{"compound": "rock-salt magnesium monosulfide", "space_group": "Fm-3m", "system": "-1% biaxial strain in the (001) plane", "method": "WC", "computed smallest direct gap [eV]": 3.788}
{"compound": "Sr2Hf2O5Te", "space_group": "I422", "system": "at 6 GPa", "method": "GGA-PBEsol", "remark": "doubtful: the result may have an error that comes from the set-up or the analysis", "electron effective mass [m_e]": 0.69}